Simulation summary

PBEsol predicts that a VTi2WC4(010) slab (C2/m) (slab thickness = 7.5 Å) has an E_surf of 3.51 J/m2.
r2SCAN+SOC predicts that a MoYN3(100) slab (Ama2) (slab thickness = 11.2 Å) (remark: doubtful: it includes the strain energy of another functional's geometry) has an E_surf of 1.36 J/m2.